DFT results

A neutral Zn vacancy in CdZnSSe (space group Pmc21) (32-atom cell) was studied in PBEsol, where its average outward breathing displacement of the defect's nearest neighbours equals -0.103 Å and its largest displacement magnitude among host-lattice atoms equals 0.238 Å. Within PET-MAD-S 1.6 (machine-learned potential), the neutral S_i defect in NiAs-type STi (36-atom cell, S-rich) is found to have an E_f of 2.4 eV.